Calculated properties

Crystal & Space group & System & Theory & Remark & Result \\
\hline
molecule of N$_2$ occupying an interstice of an amorphous InGaZnO$_4$ network quenched at 3 kelvin per picosecond & - & Fermi level at the conduction band minimum, against N2 gas & HISS & a learned potential made the glass; not checked against measurements; without dispersion & standard deviation over sites beside voids of the formation energy (charge 0) 0.26 eV \\
product complex of the gas-phase ligand exchange Pt(CH3)2(cod) + Al(C2H5)3 → Pt(C2H5)(CH3)(cod) + Al(C2H5)2(CH3) & - & singlet; cod: 1,5-cyclooctadiene & PW6B95-D3(BJ)//ωB97X-D3(BJ) & not checked against measurements & enthalpy at 298 K relative to the separated reactants -70.7 kJ/mol \\
CH$_3$-precovered Ru(0001) (5.9 CH$_3$ per nm²) with adsorbed C$_2$H$_5$ & - & 1.02 nm² cell & rev-vdW-DF2 & - & net Bader charge on the adsorbate -0.26 e; work function change on adsorption 0.21 eV; highest harmonic wavenumber of the adsorbate 3004 cm-1 \\
amorphous Ga$_2$O$_3$ & - & O atom (bonded to 3 Ga; 2.38 Å from the defect) at interstitial H (charge +1; as a hydroxyl; nearest metals Ga at 2.3 Å, Ga at 2.4 Å, Ga at 2.4 Å, Ga at 2.5 Å and Ga at 2.9 Å) & HSE06 on r2SCAN geometries & such values missed their lab check; a learned potential made the glass & quadrupole coupling C_Q of ¹⁷O 4.89 MHz \\
Sc adatom on a freestanding 2H-MoTe$_2$ monolayer & - & - & rev-vdW-DF2 & the same atoms are lower as another defect; such values missed their lab check & transition level above valence band (+1/0) 0.62 eV; transition level below conduction band (+1/0) 0.49 eV; transition level relative to the vacuum level (+1/0) -4.46 eV \\
IrSi & Pnma & substitutional Ta on the Si site, rich limits set by the pure elements or spontaneous vacancies, ignoring other compounds & PBEsol on r2SCAN geometries & not checked against measurements & solution energy (Ir-rich, Ta from bulk Ta) 0.05 eV; solution energy (Si-rich, Ta from bulk Ta) 1.51 eV \\
amorphous phase of In-Ga-Zn-O with 2:1:3 cation stoichiometry & - & O atom (bonded to 2 In and 1 Ga; 3.78 Å from the defect) at interstitial H (charge +1; as a hydroxyl; nearest metals In at 2.5 Å, Zn at 2.6 Å, In at 2.6 Å, Zn at 2.7 Å and Zn at 2.8 Å) & DFT-r2SCAN & such values missed their lab check; a learned potential made the glass & quadrupole coupling C_Q of ¹⁷O 5.21 MHz; field-gradient asymmetry η 0.51 \\
splitting of surface-bound TiF$_4$ into surface-bound TiF$_3$ and one fluorine adatom on the Si termination of C54-TiSi$_2$(111) precovered with CH$_3$ at an areal density of 8.8 nm⁻² & - & 1.36 nm² cell & optB88-vdW//rev-vdW-DF2 & the same calculation in rev-vdW-DF2 missed its lab check on clean surfaces' barriers; the surface itself rearranges; the layer rearranges into a higher form than its reference, and a lower one may exist; may include a further rebuilding of the surface; DFT didn't follow the whole path & activation barrier from the adsorbed reactant 1.42 eV; energy of the transition state relative to the gas-phase reactant 1.02 eV; energy of the transition state less that on the clean surface, both relative to the gas 1.21 eV \\
bare rutile TiO2(110) & - & ordered monolayer of C6H6O (R-OH → RO* + H*, R = phenyl, H* on a surface anion), 3.49 molecules per nm², 2 per cell & BEEF-vdW on rev-vdW-DF2 geometries & this kind of calculation missed its lab check; sensitive to the slab's thickness; such changes were mostly too negative & change in work function on coating (the step in the vacuum level, with no band bending) -0.98 eV \\
Ru2Al3 & I4/mmm & Mg migration by the vacancy mechanism, on Ru's site, paired with a vacancy of Ru, rich limits set by the pure elements or spontaneous vacancies, ignoring other compounds & PBEsol on r2SCAN geometries & the same calculation in r2SCAN missed its lab check; an upper bound; diffusion in real samples may be far faster & activation energy of diffusion with equilibrium vacancies (Ru-rich) 5.24 eV; activation energy of diffusion with equilibrium vacancies (Al-rich) 3.56 eV \\
2H-AlN & - & substitutional Si on the Al site paired with a N monovacancy, net spin 0 μB at charge +2 and 1 μB at charge +1 & DD-r2SCAN + one-dimensional multiphonon theory with HSE06 coupling & the pair isn't bound at some charges; from an extrapolated curve; other routes probably dominate; such values missed their lab check badly, and real capture can be far faster & direct multiphonon capture cross-section at 300 K (electron capture at charge +2) 2.1e-22 cm² \\
amorphous phase of In-Ga-Zn-O with 1:1:4 cation stoichiometry & - & O atom (bonded to 1 In and 2 Zn; 3.01 Å from the defect) at an O vacancy holding two H (charge 0; as two H on metals; the missing O was bonded to 1 In, 1 Ga and 2 Zn; nearest metals Ga at 1.8 Å, Zn at 2.1 Å, In at 2.4 Å, Zn at 2.6 Å and Ga at 3.3 Å) & DFT-r2SCAN & such values missed their lab check; a learned potential made the glass & quadrupole coupling C_Q of ¹⁷O 5.58 MHz; field-gradient asymmetry η 0.60 \\
CH$_3$CH$_2$CH$_2$CH$_3$(ads) → CH$_3$CH$_2$CH$_2$CH$_2$(ads) + H(ads) on the Ir(100) surface & - & - & rev-vdW-DF2 & - & C-H distance in the transition state (breaking bond) 1.47 Å; magnitude of the transition state's imaginary frequency (rigid slab) 853 cm-1; net Bader charge on the adsorbate in the transition state 0.06 e; zero-point correction to the forward barrier -0.10 eV \\
orthorhombic perovskite PbZrO$_3$ & Pbam & substitutional F on the O site, on the 4g site with 2 Zr + 1 Pb neighbours at a mean 2.21 Å & r2SCAN with HSE06 band edges & the carriers may be the host's own; a further charge may be stable; this method missed its lab check & highest stable charge 1 e; lowest stable charge -1 e \\
Pca2_1 HfO$_2$:(Al,Sc) with 3.12% Al and 3.12% Sc on the cation sublattice and 1.56% charge-compensating V_O on the O sublattice & - & stress-free, one quasi-random Hf30AlScO63 cell & DFT-PBEsol & not checked against measurements & mean optical permittivity 5.07 \\
W$_2$C & P$\bar{3}$1m & vacancy-assisted Au migration, on W's site, paired with a vacancy of W, rich limits set by the pure elements or spontaneous vacancies, ignoring other compounds & RPBE on r2SCAN geometries & the same calculation in r2SCAN missed its lab check; diffusion in real samples may be far faster & activation energy of diffusion with equilibrium vacancies (W-rich) 4.03 eV; activation energy of diffusion with equilibrium vacancies (C-rich) 3.98 eV \\
the gas-phase dissociative ionization e⁻ + SbMe2(NEtMe) → SbMe2⁺ + NEtMe + 2 e⁻ & - & - & CCSD(T)//ωB97X-D3(BJ) & not checked against measurements & thermochemical threshold energy at 0 K 9.77 eV \\
amorphous In-Zn mixed oxide with a molar In-to-Zn ratio of 1:2 & - & O atom (bonded to 3 In and 1 Zn; 2.95 Å from the defect) at an O vacancy (charge 0; the missing O was bonded to 2 In and 2 Zn; nearest metals In at 1.8 Å, Zn at 1.8 Å, Zn at 2.5 Å, In at 2.7 Å and Zn at 3.1 Å) & HSE06 on r2SCAN geometries & such values missed their lab check; a learned potential made the glass & quadrupole coupling C_Q of ¹⁷O -1.80 MHz \\
NH$_2$/NH-terminated β-Si$_3$N$_4$(0001) (6.0 NH$_2$/nm², 6.0 NH/nm²) & - & etch step (*N)2(*NH)SiBr + HCl(g) → (*N)2(*NH)SiCl + HBr(g) (HCl replacing Br), 1.50 nm² cell & r2SCAN+rVV10 & - & change in the cell's outward dipole (after the step, with any gaseous product gone, from the surface before the step) 0.05 e Å \\
α-Al$_2$O$_3$ & R$\bar{3}$c & substitutional Bi on the Al site, net spin 1 μB at charge -1 and 0 μB at charge -2 & DD-r2SCAN & such values missed their lab check & emission width at 0 K (hole capture at charge -2) 0.69 eV \\
ZB GaAs & - & substitutional O on the As site paired with substitutional Si on the As site, charge -1, spin 1/2, about C1 symmetry, nucleus: Si with 4 Ga at 2.37 to 2.42 Å, part of the defect, 4.53 Å from the atom with the most spin & DFT-HSE06 & this charge is never the stable one & net spin on the atom (in its Voronoi cell) 0.008 electrons; net p spin on the atom (in its PAW sphere) 0.003 electrons \\
wurtzite GaN & P63mc & interstitial Rh, charge -1 & DFT-r2SCAN & such values missed their lab check & initial-state N 1s binding-energy shift from the perfect crystal (mean over 2 atoms 3.5 Å from the defect's centre) -0.26 eV \\
polar orthorhombic (Pca21) Hf0.5Zr0.5O2 with Zn on 3.12% of the cation sites and compensating vacancies on 1.56% of the O sites & - & clamped to the polar phase's (001) plane at -2% biaxial strain, in its own lowest orientation, one quasi-random Zr16Hf15ZnO63 cell & HSE06 on r2SCAN+rVV10 geometries & not checked against measurements & calculated band gap (counting any defect levels) 5.17 eV \\
SiO2 on Si0.5Ge0.5(001) strained to Si & - & Ge atom (bonded to 2 Si at 2.41 to 2.58 Å and 2 Ge at 2.45 to 2.46 Å; 4.2 Å from the defect's centre; 7.7 Å into the Si0.5Ge0.5 from the other interface) at interstitial H (charge -1; 7.9 Å into the Si0.5Ge0.5 from the interface) in a stack & PBEsol ΔSCF on HSE06 geometries & atoms' shifts narrowly missed their lab check; one small model of the interface; the alloy is an ordered stand-in & core-level Ge 2p binding-energy shift (relative to the mean line inside the Si0.5Ge0.5 without the defect) -0.60 eV; initial-state part of the Ge 2p shift (relative to the mean line inside the Si0.5Ge0.5 without the defect) -0.57 eV; final-state (screening) part of the Ge 2p shift (relative to the mean line inside the Si0.5Ge0.5 without the defect) -0.03 eV \\
decomposition of surface-bound MoOF$_4$ to surface-bound MoOF$_3$ and F on Mo(110) with 3.6 coadsorbed C$_2$H$_5$ per nm² & - & 1.12 nm² cell & harmonic transition-state theory on RPBE//rev-vdW-DF2 & the layer rearranges into a higher form than its reference, and a lower one may exist; it may split as it lands; the barrier may be too high, as the path starts above the reactants' lowest state; may be too fast, as any rise to the separated fragments isn't counted & log10 of the forward rate constant in s⁻¹ (200 °C) 9.0; log10 of the forward rate constant in s⁻¹ (300 °C) 9.8; log10 of the forward rate constant in s⁻¹ (400 °C) 10.4 \\
Cl-doped Σ5 (210)[001] symmetric tilt grain boundary in bcc W & - & substituting for W, 1.11 solute atoms per nm² & PBEsol + Landauer transport & the same calculation in r2SCAN missed its lab check on pure metals' clean boundaries; may not be converged & specific resistance added to the clean boundary's -0.030 fΩ m²; specific resistance 1.30 fΩ m²; mean electron reflection probability 54.8 %; Landauer conductance per area 0.4220 ×10¹⁵ S/m² \\
product complex of the gas-phase ligand exchange Ir(acac)(cod) + TiCl4 → Ir(cod)Cl + Ti(acac)Cl3 & - & singlet; acac: acetylacetonate, cod: 1,5-cyclooctadiene & PBE0-D3(BJ)//ωB97X-D3(BJ) & not checked against measurements & enthalpy at 298 K relative to the separated reactants -114.0 kJ/mol \\
amorphous phase of In-Ga-Zn-O with 5:1:6 cation stoichiometry & - & O atom (bonded to 2 In and 2 Zn; 3.10 Å from the defect) at interstitial H (charge -1; as H on metal; nearest metals Zn at 1.6 Å, In at 2.0 Å, Zn at 2.4 Å, Zn at 2.6 Å and Zn at 3.2 Å) & LAK on r2SCAN geometries & such values missed their lab check; a learned potential made the glass; usually not the lowest form at this charge; includes a lasting rearrangement of the glass & quadrupole coupling C_Q of ¹⁷O 2.05 MHz \\
Si & Fd$\bar{3}$m & decohesion at a (111) layer of interstitial nitrogen atoms, 1.95 N per nm² or 1 per 4 primitive cells of the plane, neutral cell, cut between atomic planes 2.36 Å apart & PBEsol on rescaled r2SCAN geometries & not checked against measurements; may be of another magnetic state; may depend on the slab's thickness; less certain, as the guest may lift the face's reconstruction & change in the relaxed work of separation per N atom (its segregation energy from the crystal to the new surface, negative if it embrittles) -1.78 eV; relative change in the relaxed work of separation (from the pure crystal's) -19.6 % \\
amorphous Ga-Zn mixed oxide with a molar Ga-to-Zn ratio of 5:1 & - & O atom (neighbours Ga at 1.82 Å (which has 4 O), Ga at 1.90 Å (3 O), Zn at 1.98 Å (4 O); 2.97 Å from the defect) at an O vacancy with one H 2.1 Å away (charge -1; as H on metal; the missing O was bonded to 3 Ga; the metals nearest to the vacant site are Ga at 1.5 Å, Ga at 1.6 Å, Ga at 2.1 Å, Ga at 3.2 Å and Zn at 3.3 Å) & DFT-r2SCAN & such values missed their lab check; a learned potential made the glass; metals trap two of the electrons & quadrupole coupling C_Q of ¹⁷O 5.23 MHz; field-gradient asymmetry η 0.32 \\
single interstitial Ag atom in a-Zr$_2$Al$_2$O$_7$ & - & charge +1, mean over cells & DFT-r2SCAN & a learned potential made the glass & Bader charge of Ag (at the start of migration) 0.64 e; net spin moment (at the start of migration) 0.0 μB; distance from Ag to its nearest atom (at the start of migration) 2.25 Å; strain energy of the glass (at the start of migration) 1.27 eV \\
reactant complex of the gas-phase protolysis SiH2(N(CH3)2)(OH) + H2O → SiH(N(CH3)2)(OH)2 + H2 & - & singlet & ωB97X-D3(BJ) & - & entropy at 298 K and 1 bar relative to the separated reactants -140.7 J/(mol K); total Hirshfeld charge on the first reactant's atoms 0.00 e \\